With r2SCAN, we obtain for O at the As position in CuAu-type InGaAs2 (In and Ga in alternate (001) planes (the real alloy is mostly random), charge +1, Cs symmetry, local vibrational mode: the highest of 2, mainly a stretch of Ga-O) a ν_harm(¹⁸O) − ν_harm(¹⁶O) for isotopic substitution of the defect O of -23.5 1/cm. With r2SCAN + T-matrix and Boltzmann transport, we obtain for O at the As position in B3 aluminium arsenide (1E20 defects/cm3 of charge -1, O relaxes away from the ideal site, phonon scattering by carriers not included) (remark: this method missed its lab check on dopants that give free carriers; the defect's scattering is probably a little low) an avg. phonon-defect relaxation rate 1/τ_def (f = 0.5 THz) of 0.066 ns⁻¹, an avg. phonon-defect relaxation rate 1/τ_def (f = 1 THz) of 1.2 ns⁻¹, an avg. phonon-defect relaxation rate 1/τ_def (f = 1.5 THz) of 7.1 ns⁻¹, an avg. phonon-defect relaxation rate 1/τ_def (f = 2 THz) of 28 ns⁻¹, an avg. phonon-defect relaxation rate 1/τ_def (f = 3 THz) of 73 ns⁻¹ and an avg. phonon-defect relaxation rate 1/τ_def (f = 4 THz) of 110 ns⁻¹. Calculations on the reaction Hf(NO3)4 → HfN4O12* (with its ring open) at a full inhibitor layer of aniline (bound by aniline → C6H6N* + ½ H2; 5.4 per nm²) on bare Cu(111) (1.48 nm² cell) with r2SCAN+rVV10 (remark: a surface atom is drawn up, over an unknown barrier; an unconfirmed saddle; its electronic state is in doubt) yield a N–O distance of the forming or breaking bond in the activated complex of 1.52 Å, a N–Cu distance of the forming or breaking bond in the activated complex of 3.04 Å and an O–Cu distance of the forming or breaking bond in the activated complex of 2.01 Å. Calculations on NiCp adsorbed on Si-terminated NiSi2(111) with rev-vdW-DF2 yield a closest Ni(ads)–Si(surf) contact of 2.26 Å, a shortest Ni_ads–Ni_surf distance of 2.58 Å, a closest C(ads)–Si(surf) contact of 2.01 Å, a d_max(C-C) within the adsorbate of 1.50 Å and a longest intra-adsorbate Ni-C bond length of 2.29 Å. With r2SCAN+rVV10, we obtain for the reaction O-H* + HfCl4 → O-HfCl3* + HCl at a full inhibitor layer of bis(dimethylamino)dimethylsilane (bound by SiMe2(NMe2)2 + H* → SiC4H12N* + C2H7N; 2.0 per nm²), less one molecule per cell, on β-Si3N4(0001) with 6.0 OH/nm² and 6.0 NH/nm² (simulation cell cross-section 1.50 nm²) (remark: not checked against measurements; the slab has a lower form) an overall reaction energy, separated reactants to separated products of -0.17 eV. With r2SCAN+rVV10, we obtain for a missing oxygen atom near the interface of o-Hf0.5Zr0.5O2(100) on a-SiO2 (0.3 Å into the orthorhombic Hf0.5Zr0.5O2 from interface 1, total charge 0, reaction: the O vacancy + H2 → 2 H on its cations) (remark: one path at one site in one model; the bonds that change differ from those named; the reactants have a lower arrangement; not checked against measurements) an Ea (forward) of 0.89 eV and a ΔE_rxn of -0.81 eV. With B2GP-PLYP-D3(BJ)//ωB97X-D3(BJ), we obtain for the gas-phase dissociation TiCl(OH)3 → TiCl(OH)2 + OH (remark: not checked against measurements) a bond dissociation energy D_0 of 4.49 eV. With PBE0-D3(BJ)//ωB97X-D3(BJ), we obtain for gaseous Nb(O)H2⁻ (triplet, anion of: dihydridooxoniobium) (remark: the singlet is spin-contaminated, so the true gap is probably about twice this) an E(singlet) − E(triplet) of 0.24 eV. Calculations on the surface reaction WCl(ads) + H(ads) → W(ads) + HCl(ads) on W(110) with RPBE//rev-vdW-DF2 (remark: this method puts whole depositions too far uphill) yield a reaction energy at infinite separation of the adsorbed species of 2.50 eV. Calculations on the gas-phase reaction SiMe4 + NH3 → SiMe3(NH2) + CH4 with ωB97M-V//PBE0-D3(BJ) yield an enthalpy of reaction at 298 K of -56.4 kJ/mol, a Gibbs free energy of reaction at 298 K and 1 bar of -60 kJ/mol, a Gibbs free energy of reaction at 500 K and 1 bar of -63 kJ/mol and a Gibbs free energy of reaction at 700 K and 1 bar of -66 kJ/mol. Calculations on the AlH(CH3)2Cl adsorbate on the Al/Ni-terminated NiAl(110) facet with rev-vdW-DF2 (remark: some starts fell apart, so it may be short-lived) yield a closest Cl(ads)–Al(surf) contact of 2.42 Å, a closest H(ads)–Al(surf) contact of 1.72 Å, an Al–C bond length in the adsorbate of 1.96 Å, an Al–Cl bond length in the adsorbate of 2.32 Å and an Al–H bond length in the adsorbate of 1.72 Å. With r2SCAN-D4//ωB97X-D3(BJ), we obtain for the gas-phase ion-pair formation e⁻ + Ir(MeCp)(C2H4) → Ir(C2H4)⁺ + MeCp⁻ + e⁻ (remark: not checked against measurements) a thermochemical threshold at 0 K of 9.91 eV. With r2SCAN, we obtain for a Ga atom (bonded to 4 O; 2.46 Å from the defect) at interstitial H (charge -1; as a hydroxyl; nearest metals Ga at 2.4 Å, Ga at 2.5 Å, Ga at 2.5 Å, Ga at 2.8 Å and In at 2.9 Å) in amorphous indium gallium oxide with an atomic In:Ga ratio of 1:1 (remark: not checked against measurements; a learned potential made the glass; it may ionize in a larger cell; metals trap two of the electrons, and in HSE06 such forms are almost never as stable as charge +1; includes a lasting rearrangement of the glass; without the cell's charged background, about 0.2 eV higher per unit of positive charge; with the core hole its sign may differ) an initial-state Ga 1s core-level binding energy shift relative to the Ga average in the defect-free film of -0.09 eV and an initial-state chemical shift of the Ga 1s XPS binding energy from the same atom's defect-free value of 0.02 eV. With LAK on r2SCAN geometries, we obtain for a Ga atom (bonded to 5 O at 1.84 to 2.07 Å) in amorphous Ga2O3 (defect-free, quenched sample 3) (remark: such values missed their lab check; a learned potential made the glass) a ⁷¹Ga C_Q of -20.1 MHz. With rev-vdW-DF2, we obtain for CF2 on Ru(0001) bearing a (2×2) quarter layer of O at hcp sites (coverage 0.99 per nm², reacted: split into CF (on Ru) and F (on Ru), 1 C-F bond opened) (remark: not checked against measurements; other products may be lower) an energy of reactive adsorption from the gas phase, negative for exothermic adsorption of -3.22 eV. With binary-encounter-Bethe (BEB) theory on Hartree-Fock orbitals with an ωB97M-V threshold, we obtain for gaseous Si2H6 (name: disilane) (remark: not checked against measurements) an electron-impact total ionization cross section (TICS) at 12 eV of 0.236 Å², an electron-impact total ionization cross section (TICS) at 15 eV of 1.40 Å², an electron-impact total ionization cross section (TICS) at 20 eV of 3.76 Å², an electron-impact total ionization cross section (TICS) at 30 eV of 6.91 Å², an electron-impact total ionization cross section (TICS) at 50 eV of 8.78 Å² and an electron-impact total ionization cross section (TICS) at 70 eV of 8.81 Å². With HSE06+rVV10 on r2SCAN+rVV10 geometries, we obtain for one titanium atom on an unsupported GaS monolayer with one sulfur vacancy on the upper side (remark: not checked against measurements; leaving the opening costs more; a lower state that displaces an atom of the sheet isn't counted) a cross-layer diffusion barrier from the global-minimum site of 1.71 eV. Calculations on a surface O atom (bonded to 2 Al, and to Ti of the adsorbate; accepting an H bond from O; 2.4 Å below the adsorbate-free surface's top heavy atom) beside intact adsorbed TiCl4 on amorphous Al2O3 with 7.2 OH groups/nm² (at a coverage of 0.90/nm²) with r2SCAN ΔSCF on r2SCAN+rVV10 geometries (remark: its lab check passed, but had no case like this; one small patch, and a learned potential made the glass; the surface is metastable, as it has a lower form) yield an O 1s core-electron binding energy (CEBE) from the adsorbate-free substrate's vacuum level on a scale anchored to one measured line of 536.09 eV, an O 1s CLS relative to the substrate component of 0.06 eV, an O 1s XPS shift due to initial-state effects, measured from the substrate's own peak of 0.37 eV and a core-hole screening contribution to the O 1s BE shift relative to the substrate signal of -0.31 eV. Calculations on tetragonal pentamolybdenum trisilicide (at the r2SCAN equilibrium geometry) with r2SCAN with spin–orbit coupling yield a ballistic conductance per unit area across the (001) plane of 0.429 ×10¹⁵ S/m², a ballistic conductance per unit area across the (100) plane of 0.490 ×10¹⁵ S/m², a ballistic conductance per unit area across the (110) plane of 0.458 ×10¹⁵ S/m², a ballistic conductance per unit area across the (101) plane of 0.442 ×10¹⁵ S/m² and a ballistic conductance per unit area across the (111) plane of 0.449 ×10¹⁵ S/m². Calculations on N at the Σ7 (321)[-111] symmetric tilt grain boundary in fcc Rh (one solute atom per 0.81 nm²) with r2SCAN (remark: this method missed its lab check) yield a solute binding energy at the most stable site relative to an interstitial site in bulk Rh, negative if bound of -0.95 eV. Calculations on an O atom (neighbours Ga at 1.85 Å (which has 3 O), Zn at 2.00 Å (4 O), In at 2.26 Å (6 O); 2.75 Å from the defect) at an O vacancy (charge +1; the missing O was bonded to 1 In, 1 Ga and 2 Zn; nearest metals Ga at 1.7 Å, Zn at 2.2 Å, In at 2.4 Å, Zn at 2.9 Å and Ga at 3.2 Å) in amorphous In-Ga-Zn oxide (In:Ga:Zn = 1:1:2) with r2SCAN (remark: not checked against measurements; a learned potential made the glass; this form is never the stable one in HSE06) yield a ¹⁷O isotropic hyperfine coupling constant of -42.0 MHz, a principal ¹⁷O HFCC (smallest in magnitude) of -30.8 MHz, a ¹⁷O hyperfine coupling Ayy (intermediate-magnitude principal value) of -30.9 MHz and a ¹⁷O hyperfine tensor eigenvalue of greatest magnitude of -64.3 MHz. Calculations on the aqueous reaction of water with the SiGe model cluster GeH(OH)2-SiH3 that breaks the Ge–Si bond (3 additional explicit water molecules, pure water, direct pathway without an adduct) with DLPNO-CCSD(T)/CBS//B3LYP-D4 plus ωB97M-V/SMD solvation (remark: this method missed its lab check) yield a Gibbs energy change ΔG for forming the prereaction complex from the separated reactants at 25 °C of 14.1 kJ/mol, a relative free energy of the first TS at 25 °C (Ge–O formation, Ge–Si rupture and H transfer, separated reactants taken as zero) of 180.3 kJ/mol, a free energy at 25 °C of the bond-cleaved intermediate with a new group on the centre, relative to the isolated reactants of 168.7 kJ/mol and a Gibbs free energy change from the separated reactants to the product complex at 25 °C of -8.5 kJ/mol. Calculations on an In atom (bonded to 6 O; 3.85 Å from the defect) at an O vacancy holding one H (charge -1; as H on metal; the missing O was bonded to 2 In, 1 Ga and 1 Zn; nearest metals Zn at 1.8 Å, Ga at 1.9 Å, In at 2.0 Å, In at 2.6 Å and In at 3.8 Å) in amorphous InGaZnO4 with a low mass density of 5.24 g cm⁻³ with r2SCAN (remark: not checked against measurements; a learned potential made the glass; it may ionize in a larger cell; metals trap two of the electrons, and in HSE06 such forms are almost never as stable as charge +1; without the cell's charged background, about 0.2 eV higher per unit of positive charge; with the core hole its sign may differ) yield an initial-state In 1s core-level binding energy shift relative to the In average in the defect-free film of 0.02 eV and an initial-state chemical shift of the In 1s XPS binding energy from the same atom's defect-free value of 0.08 eV. With PBE0-D3(BJ)//ωB97X-D3(BJ), we obtain for the gas-phase ion-pair formation e⁻ + CF3OCF=CF2 → CF3O⁻ + C2F3⁺ + e⁻ (parent molecule: perfluoro(methyl vinyl ether)) (remark: not checked against measurements; a ground state's spin is unsure) a thermochemical threshold at 0 K of 10.14 eV. With RPBE ΔSCF on r2SCAN+rVV10 geometries, we obtain for an N atom (bonded to H, N and C; donating an H bond to O) of intact adsorbed benzotriazole on Ir(111) surface with a 1/4 ML (2×2) oxygen overlayer in fcc hollow sites (at a coverage of 0.98/nm²) (remark: not checked against measurements) a core-level N 1s binding-energy shift (relative to N bonded to H, C and N in gaseous benzotriazole, after adding the adsorbate-free surface's work function) of -0.92 eV. With r2SCAN, we obtain for interstitial H near the interfaces of the HfO2/SiO2 stack on Si(110) (2.3 Å into the amorphous HfO2 from interface 3, the second interface of SiO2 with HfO2, bonded to 1 O at charge +1, bonded to 3 Hf at charge -1) (remark: one site in one model; one charge is only metastable; the same calculation in HSE06 missed its lab check) an ε(0/-1) − E_VBM, Si of -0.68 eV. With ωB97M-V/C-PCM//B3LYP-D4, we obtain for aqueous-phase Si–H scission by HF2⁻ in the Si(SiH3)(OH)2-H cluster model of Si (plus 3 explicit H2O, etchant conc. 1 M, proceeding associatively) (remark: this method missed its lab check) an effective activation Gibbs energy at 25 °C (maximum rise above the lowest preceding minimum, reactants included) of 49.7 kJ/mol and a log10 of the per-bond transition state theory rate in s⁻¹ at 25 °C in 1 M etchant of 4.1. Calculations on S at the C position in zinc blende carborundum (q = +2, defect density 1×10²⁰ cm⁻³, without phonon-carrier scattering) with HSE06 (partly with r2SCAN force constants) + T-matrix and Boltzmann transport (remark: the same calculation in r2SCAN missed its lab check on dopants that give free carriers; the defect's scattering is probably a little low) yield an avg. phonon-defect relaxation rate 1/τ_def (f = 2 THz) of 0.064 ns⁻¹, an avg. phonon-defect relaxation rate 1/τ_def (f = 3 THz) of 0.38 ns⁻¹, an avg. phonon-defect relaxation rate 1/τ_def (f = 4 THz) of 1.6 ns⁻¹, an avg. phonon-defect relaxation rate 1/τ_def (f = 6 THz) of 24 ns⁻¹, an avg. phonon-defect relaxation rate 1/τ_def (f = 8 THz) of 140 ns⁻¹ and an avg. phonon-defect relaxation rate 1/τ_def (f = 12 THz) of 62 ns⁻¹. With optB88-vdW//rev-vdW-DF2, we obtain for the surface step MoOCl3* + B* → MoOCl2* + BCl* on the (110) face of molybdenum (remark: the same calculation in rev-vdW-DF2 missed its lab check; only an estimate, as no saddle converged) an Ea relative to separately adsorbed reactants of 1.14 eV. With HSE06 on r2SCAN geometries, we obtain for substitutional As on the Si site at the interstitial-type Frank partial dislocation in Si (elemental silicon) (Fd-3m) (Burgers vector 1/3⟨111⟩, line along ⟨110⟩, fault plane (111), core structure: 5/7 ring, with every atom fourfold, one defect per 15.4 Å of line) (remark: the same calculation in r2SCAN missed its lab check) a segregation energy to the dislocation for charge state +1, sign chosen so that positive means attraction of 0.33 eV. Calculations on F at the O position complexed with N at the O position in monoclinic hafnium(IV) oxide (P21/c) (charge +1, spin 1/2, on the O site with 3 Hf at a mean 2.08 Å and the O site with 3 Hf at a mean 2.08 Å, about C1 symmetry, nucleus: Hf with 5 O at 2.06 to 2.19 Å, 1 N at 2.10 Å and 1 F at 2.17 Å, 2.1 Å from the atom with the most spin) with DD-PBE0 on HSE06 geometries (remark: this charge is never the stable one; the isotropic part lacks core polarization) yield an isotropic hyperfine coupling constant of ¹⁷⁷Hf of -23.3 MHz and a dipolar ¹⁷⁷Hf hyperfine coupling constant T (A∥ = a_iso + 2T) of 2.71 MHz. With r2SCAN-D4/SMD//B3LYP-D4, we obtain for NH3-facilitated water attack on cluster-modeled ZrO2 (Zr(OH)3-OZr(OH)3) with Zr-O bond rupture in an aqueous medium (1 M etchant, +3 explicit H2O, hydrolytic cleavage) (remark: this method missed its lab check; the change with temperature is unreliable; rough, as its top isn't a saddle; the metal has fewer neighbors than in many solids, so may react far more easily than its film; the metal may hold too few waters; ωB97M-V's barriers on metals are below measured ones; forms with a further bridge, which can be much lower, were left out) a log10 of the per-bond transition state theory rate in s⁻¹ at 80 °C in 1 M etchant of 7.0.